Calculated properties

## BaPdSeO6 (No. 149)
r²SCAN shifted to the HSE06 gap results
threshold energy for direct absorption of 1 per micrometer: 3.34 eV
theoretical energy difference ΔE (absorption onset minus band gap): 0.10 eV
threshold energy for direct absorption of 10 per micrometer: 3.63 eV
coefficient of direct absorption for 589 nm light: 0.00 per μm
photovoltaic efficiency limit of a 0.5 μm film from direct optical transitions: 2.1 %

## Sr3Pt4As4 (No. 71)
DFT-r2SCAN results
lightness (L*): 75
CIELAB a*: -1
yellowness (b*): 15
metric chroma C*ab: 15

## AlH2Cl3 (Cmcm)
r²SCAN+rVV10 shifted to the HSE06 gap results
n (E ∥ a, λ = 589 nm): 1.67
index of refraction for b-polarized light (589 nm): 1.63
n (E ∥ c, λ = 589 nm): 1.68

## LaPdF6 (P-1)
DFT-r2SCAN results
electron mass 4° off the [110] direction: 3.4 mₑ
electron mass 12° off the [10−1] direction: 8.4 mₑ
electron mass 5° off the [1−11] direction: 41 mₑ